Calculated properties

Q: What does r2SCAN+rVV10 give for the reaction [CHO2]* + Ru(tmm)(CO)3 → [CHO2]Ru(tmm)(CO)2* + CO (Ru(tmm)(CO)3 = tricarbonyl(trimethylenemethane)ruthenium) at a full inhibitor layer of HCOOH (bound by HCOOH + OH* → CHO2* + H2O; 4.1 per nm²), less one molecule per cell, on OH-terminated amorphous SiO2 (4.1 OH nm⁻²) (lateral cell area: 1.45 nm²) (remark: not checked against measurements; one patch of a glass that a learned potential made; the slab has a lower form)?
A: The adsorbed-product state energy with respect to the isolated reactants is 0.69 eV and the ΔE_rxn (separated reactants → separated products) is 0.84 eV.